DFT results

Formula, Functional, Remark, log10(kf/s⁻¹) at 200 °C, log10(kf/s⁻¹) at 300 °C, log10(kf/s⁻¹) at 400 °C, "log10 of the reverse rate constant in s⁻¹ at 300 °C, per site at unit coverages", log10 of the reactive uptake coefficient per gas-surface collision at T = 300 °C
elementary step AlCl3* + * → AlCl2* + Cl* on Rh(211), harmonic transition-state theory on rev-vdW-DF2, this method missed its lab check on barriers; it probably has a faster way to split, 12.3, 12.3, 12.3, 8.4, 0.0